First-principles data

formula & space group & method & remark & formation energy [eV/atom] \\
\hline
lanthanum yttrium oxide & R-3 & HSE06 hybrid DFT & - & -3.6 \\
TiV & P4/nmm & HSE06 hybrid DFT & doubtful: it includes the strain energy of another functional's geometry & 0.1 \\
YTiGe & I4/mmm & HSE06 hybrid DFT & doubtful: it includes the strain energy of another functional's geometry & -0.9 \\
Cd₄HgS₄Te & Imm2 & HSE06 hybrid DFT & - & -0.6 \\
PtInF₆ & C2/m & optB88-vdW & - & -1.9 \\
Y₃Al₃In₂N₈ & P2/m & DFT-LDA & doubtful: it includes the strain energy of another functional's geometry & -1.2 \\
PtCoCu₂Al₄ & I4/mmm & rVV10 & - & -0.5 \\
Ge8Se5S3 & Cm & rev-vdW-DF2 & - & -0.2 \\
arsenopyrite-type FeAsTe & - & mBEEF & doubtful: it includes the strain energy of another functional's geometry & -0.3 \\
BaVAs₂O₈ & C2/m & HSE06 hybrid DFT & doubtful: it includes the strain energy of another functional's geometry & -2.0 \\
In₇Ag & P-6m2 & PET-OMat-S (machine-learned potential) & - & 0.0 \\
Sc₃RuAg₂ & P4/mmm & r2SCAN meta-GGA & - & -0.5 \\
SnSi₂Ge₃C₂ & Pmm2 & HSE06 hybrid DFT & doubtful: it includes the strain energy of another functional's geometry & 0.6 \\
GeSb₂SeTe₃ & Pm & DFT-LDA & doubtful: it includes the strain energy of another functional's geometry & -0.1 \\
Zr₈C₄N & R-3m & DFT (PBEsol) & - & -1.0 \\
Ta₅W₃ & P4/mmm & SevenNet-l3i5 (machine-learned potential) & - & -0.1 \\